DD-RSH-CAM predicts that Pd in an interstitial position (Pd_i) in ordered ZnSe0.25S0.75 (P-43m) (chemically ordered alloy) (remark: a lower state may be missing; less sure for a partly filled d or f shell; this method missed its lab check) has an ε(2+/1+) − Ev of 0.46 eV, an Ec − ε(2+/1+) of 3.25 eV, an ε(1+/0) − Ev of 1.51 eV and an Ec − ε(1+/0) of 2.20 eV.
TASK on r2SCAN geometries gives InGaZnO4 (space group R3m) with 4% Si substitution on the Ga sublattice (4.9×10²⁰ cm⁻³) (Ga/Zn layer-ordered crystal, periodic neutral dopants, pristine r2SCAN cell, no SOC) (remark: not checked against measurements) a Fermi level position with respect to the conduction band edge (EF − Ec) of 0.716 eV.
r2SCAN gives La on Hf's site in HfZrO4 (Pc) (net spin 3 μB at charge +2 and 2 μB at charge +1) (remark: the same atoms are lower as another defect; the spin is unsure; one charge would lose its carrier to a band; the host itself traps this carrier about as well; this method missed its lab check) an ε(2+/1+) − Ev of -0.26 eV and an Ec − ε(2+/1+) of 4.72 eV.
r2SCAN gives O in an interstitial position (O_i) in B2 Hf1 (P6/mmm) (O at its preferred site, with 1 B in its coordination shell) (remark: rough, from a coarse k-mesh) a relaxation volume ΔV_rel of 11.5 Å3.
ωB97M-V//ωB97X-D3(BJ) gives gaseous Cr(CO)4(N2) (name: tetracarbonyl(dinitrogen)chromium) (remark: not checked against measurements) an adiabatic electron affinity (EA_a) of 1.64 eV and a vertical photodetachment energy of the anion of 1.92 eV.
RPBE predicts that substitutional Ta on the Ni sublattice at the Σ9 (221)/[1-10] STGB in CsCl-type NiAl (areal solute density 1/0.74 nm⁻²) (remark: not checked against measurements) has a minimum segregation energy over all sites, relative to a substitutional site in bulk NiAl (negative if bound) of -1.20 eV.
r2SCAN ΔSCF predicts that a Mo atom (bonded to 2 O at 2.15 to 2.25 Å and 7 Mo at 2.54 to 3.12 Å; 3.0 Å from the defect's centre; in the electrode's outer plane) at La on Mo's site (0.6 Å outside the electrode's outer plane) in a stack of Mo(110)/a-Al2O3/Mo(110) MIM structure with 6.2 added oxygen atoms per nm² (remark: atoms' shifts narrowly missed their lab check; one small model of the interface; the stack has a lower, rebuilt form) has a Mo 3d5/2 core-electron binding energy (CEBE) from the Fermi level, with one-line calibration to experiment of 227.93 eV and a Mo 3d XPS chemical shift from the mean line of the electrode interior in the defect-free stack of -0.14 eV.
RPBE//rev-vdW-DF2 predicts that the conversion of Rh(acac)3* to co-adsorbed Rh(CH3C(O)CHC(CH2)O)(acac)2* and H* on Rh(211) covered beforehand with 10.1 H per nm² (1.78 nm² cell, acac: acetylacetonate) (remark: any barrier to entering the layer is left out) has a transition-state energy referenced to the vapour-phase reactant of 1.73 eV.